DFT results

HSE06 run on NaTaSe2 in #194 finished: calculated band gap = 0.9 eV
phonons alone in PBEsol, with the spins held in order, at 300 K run on Mn2BiSb in P-6m2 finished: phonon-limited resistivity at 300 K = 17.84 μΩ cm, phonon-limited mean free path of electrons at 300 K = 8.4 nm
r2SCAN run on CsOCN in #99 finished: highest vibration at Γ, without the longitudinal shift = 2210 cm⁻¹, scattering efficiency of the strongest Raman line between 120 and 400 cm⁻¹ = 0.0 10⁻⁹ per cm and steradian, scattering efficiency of all the Raman lines between 120 and 400 cm⁻¹, longitudinal ones aside = 0.0 10⁻⁹ per cm and steradian
an independent-particle absorption spectrum (r2SCAN+rVV10, shifted to HSE06's gap) run on delafossite-type CuTaN2 finished: birefringence at 589 nm = 0.693, refractive index at 589 nm = 4.21, calculated height of the onset of absorption above the band gap = 0.22 eV
r2SCAN run on Li7P2Cl in #160 finished: formation energy = -1.0 eV per atom
HSE06 run on Ra2CdWO6 in #225 finished: net magnetic moment = 0.0 μB per atom
rev-vdW-DF2 run on CuAuCl4 in C2/c finished: volume = 24 Å³ per atom
r2SCAN+rVV10 run on Tl3AsSe3 in #160 finished: hole mass in the heaviest direction = 1.23 mₑ, holes' distance to the next band at their edge = 0.00 eV, electrons' least distance to the next band, among the states near their edge = 0.95 eV, holes' least distance to the next band, among the states near their edge = 0.00 eV, distance from the electrons' edge to the other spin's = 0.00 eV, distance from the holes' edge to the other spin's = 0.00 eV
r2SCAN run on Na4Ti3OsO12 in #7 finished: net magnetic moment = 0.0 μB per atom
r2SCAN+rVV10 run on KInSnTe4 in #71 finished: net magnetic moment = 0.0 μB per atom
r2SCAN run on HfTi3N4 in #221 finished: width of the clear window above the lowest plasmon = 0.00 eV, width of the hyperbolic range of photon energy = 0.00 eV, chroma C* = 52, lightness L* = 89, redness a* = -7, yellowness b* = 52
r2SCAN+rVV10 run on LiBaHfO2N in #63 finished: formation energy = -2.5 eV per atom